DFT results

Within PET-OMat-S (machine-learned potential), Cr3AgN (P-4m2) (remark: doubtful) is found to have a max. Γ phonon freq. (computed cell) of 623.4 cm^-1.
Within MACE-MPA-0 (machine-learned potential), SnRuSe4 (Cmmm) is found to have a max. Γ phonon freq. (computed cell) of 191.4 cm^-1.
GeO (P4/nmm) was studied in rev-vdW-DF2, where its max. Γ phonon freq. (computed cell) equals 471.2 cm^-1.
Ag2PbGeS4 (Aem2) was studied in PET-MAD-S 1.6 (machine-learned potential), where its max. Γ phonon freq. (computed cell) equals 395.6 cm^-1 and its relative energy E_rel (reference: I-4 ordering) equals 58.25 meV atom⁻¹.
Within PBEsol, the indium gallium aluminum nitride InGaAlN3 (Cc) is found to have a max. Γ phonon freq. (computed cell) of 692.7 cm^-1 and a configurational energy relative to the ordered Cm structure containing 71% unlike pairs of -0.389 meV atom⁻¹.
Mo2O5 (Cmmm) was studied in rev-vdW-DF2, where its max. Γ phonon freq. (computed cell) equals 716.8 cm^-1.
Within PET-OMat-S (machine-learned potential), ordered Mg0.5Zn0.5Se (Fd-3m) is found to have a max. Γ phonon freq. (computed cell) of 270.9 cm^-1 and a relative energy E_rel (reference: R-3m ordering) of 0.005 meV atom⁻¹.
Within LDA, NaAg2PS4 (P-42c) is found to have a max. Γ phonon freq. (computed cell) of 529.0 cm^-1 and a relative energy E_rel (reference: I-42m ordering) of 56.19 meV atom⁻¹.
Within PBE, HfSiO4 (F-43m) is found to have a max. Γ phonon freq. (computed cell) of 1107 cm^-1.
the titanium zirconium silicide TiZr2Si (R-3m) was studied in SevenNet-l3i5 (machine-learned potential) (remark: not the ground state), where its max. Γ phonon freq. (computed cell) equals 272.1 cm^-1.
the potassium iron bromide KFeBr4 (P4/mmm) was studied in SevenNet-l3i5 (machine-learned potential), where its max. Γ phonon freq. (computed cell) equals 240.1 cm^-1.
Within rVV10, H2CoO2 (C2/m) is found to have a max. Γ phonon freq. (computed cell) of 3573 cm^-1 and a largest local spin magnetic moment μ_spin of 2.491 μB.
the sodium tantalum oxide NaTaO3 (R3c) was studied in r2SCAN, where its max. Γ phonon freq. (computed cell) equals 953.7 cm^-1.
the strontium vanadium oxide Sr3VO4 (Pm-3m) was studied in CHGNet 0.3.0 (machine-learned potential), where its max. Γ phonon freq. (computed cell) equals 386.6 cm^-1.
Within PBEsol, AgTaO3 (R-3c) is found to have a max. Γ phonon freq. (computed cell) of 901.0 cm^-1.
Within PBE, BaSrHfSnO6 (P4/n) is found to have a max. Γ phonon freq. (computed cell) of 763.3 cm^-1 and a relative energy E_rel (reference: I-4 ordering) of -1.239 meV atom⁻¹.
Within PBEsol, the gold copper oxide AuCuO (Cmme) (fixed AgCuO cell) (remark: doubtful) is found to have a max. Γ phonon freq. (computed cell) of 649.6 cm^-1.
ordered AgAl0.5Ga0.5Se2 (Ama2) was studied in SevenNet-l3i5 (machine-learned potential), where its max. Γ phonon freq. (computed cell) equals 348.4 cm^-1 and its relative energy E_rel (reference: I-4 ordering) equals 69.63 meV atom⁻¹.
the potassium tantalum oxide KTaO3 (R3m) was studied in PBE, where its max. Γ phonon freq. (computed cell) equals 886.0 cm^-1.
Within SevenNet-0 (machine-learned potential), CsCl-type MnHg (Pm-3m) is found to have a max. Γ phonon freq. (computed cell) of 100.7 cm^-1.
the lanthanum bismuth aluminum oxide LaBiAl2O6 (P4/nbm) was studied in MACE-MPA-0 (machine-learned potential), where its max. Γ phonon freq. (computed cell) equals 711.2 cm^-1 and its relative energy E_rel (reference: I-42m ordering) equals 1.103 meV atom⁻¹.
A sheet of CuO (on the lattice of SnO) was studied in PBEsol (remark: doubtful), where its max. Γ phonon freq. (computed cell) equals 634.1 cm^-1.
alpha-PbO2-type SnO2 (Pbcn) was studied in r2SCAN, where its max. Γ phonon freq. (computed cell) equals 743.6 cm^-1.
Within MACE-MPA-0 (machine-learned potential), ordered Ba0.5Sr0.5HfO3 (P42/mcm) is found to have a max. Γ phonon freq. (computed cell) of 775.0 cm^-1 and a relative energy E_rel (reference: I-42m ordering) of 2.352 meV atom⁻¹.